KInTe₂ (I4/mcm, No. 140), (101) surface, 11.3 Å slab by AM05 → surface energy 0.33 J/m2
Cd₂HgCl₆ (C2/m, No. 12), freestanding sheet, 1L by PBE+D3(BJ) → mean distance to the nearest neighbour 2.664 Å, height between the outermost atoms 2.966 Å, lattice constant a 3.867 Å, lattice constant b 20.13 Å
PdPtTe2 (P21/m), (010) surface, 4.0 Å film by GGA-PBEsol → mean distance to the nearest neighbour 2.502 Å, distance between the film's outermost nuclei 2.620 Å, shortest distance between two atoms 2.494 Å
Nb4C2PS (P-6m2) by PET-OMAD-S (machine-learned potential) → shear modulus (Hill average) 111.2 GPa, Young's modulus (Hill average) 282.0 GPa, elastic constant C11 325.4 GPa, elastic constant C12 117.1 GPa, elastic constant C13 156.3 GPa, elastic constant C33 318.7 GPa
AgCd₂CCl (Pm, No. 6), neutral missing Cd atom, 30 atoms per supercell, pure elements as reference by DFT-LDA (remark: doubtful: it includes the strain energy of another functional's geometry) → defect formation energy 1.73 eV
Li₆O₂ClBr (P4/mmm, No. 123), neutral Br on the Cl site, 40 atoms per supercell, pure elements as reference by GGA-PBEsol → defect formation energy 0.45 eV
Zn₅S₃SeTe (Imm2, No. 44), (100) surface, 5.9 Å slab by HSE06 hybrid DFT → calculated smallest direct gap 2.474 eV
AsP (R3m, No. 160), (112̄0) surface, 12.7 Å slab by PBE+D3(BJ) → ionization energy 4.72 eV
Ti₂CSi (P2₁/m, No. 11), (100) surface, 4.7 Å slab by GGA-PBE → density of states within about 0.2 eV of the Fermi level 0.538 states/eV per atom
wurtzite ZnTe, (112̄0) surface, 10.9 Å slab by r2SCAN meta-GGA (remark: doubtful: it includes the strain energy of another functional's geometry) → surface energy 0.28 J/m2; vs experiment: ZnTe (F-43m): surface energy = 0.56 J/m² ((110) face, fracture energy, fracture experiments)
MgGaAlO4 (Imma), Bi substituting for Mg, 1 in 4 by GGA-PBE → substitution energy 7.18 eV
Li₂AgAl (F4̄3m, No. 216), (110) surface, 8.8 Å slab by PBE+D4 → density of states within about 0.2 eV of the Fermi level 0.311 states/eV per atom